cubic Na3PSe4 (space group I-43m); DFT-r2SCAN; principal component of the electric field gradient at the sodium site: -0.89 ×10²¹ V/m²; η of the EFG at Na: 0.00; unsigned quadrupole coupling constant (QCC) of Na: 2.23 MHz; highest-frequency Na NQR line: 1.11 MHz; principal component of the electric field gradient at the phosphorus site: 0.00 ×10²¹ V/m²; principal component of the electric field gradient at the selenium site: 49.0 ×10²¹ V/m²
Ge1 N4 Sr4 (space group C2/c); DFT-r2SCAN; principal component of the electric field gradient at the germanium site: -2.05 ×10²¹ V/m²; η of the EFG at Ge: 0.90; unsigned quadrupole coupling constant (QCC) of Ge: 9.71 MHz; highest-frequency Ge NQR line: 1.51 MHz
Ra3Al2Ge2 (space group Immm); DFT-r2SCAN; principal component of the electric field gradient at the aluminum site: -1.03 ×10²¹ V/m²; η of the EFG at Al: 0.41; unsigned quadrupole coupling constant (QCC) of Al: 3.64 MHz; highest-frequency Al NQR line: 1.06 MHz; principal component of the electric field gradient at the germanium site: 2.45 ×10²¹ V/m²; η of the EFG at Ge: 0.58
Cl6 Cr1 K2 Tl2 (space group C2/m); r²SCAN+U+rVV10; principal component of the electric field gradient at the potassium site: 1.04 ×10²¹ V/m²; η of the EFG at K: 0.81; unsigned quadrupole coupling constant (QCC) of K: 1.51 MHz; highest-frequency K NQR line: 0.836 MHz; principal component of the electric field gradient at the thallium site: 5.73 ×10²¹ V/m²; η of the EFG at Tl: 0.64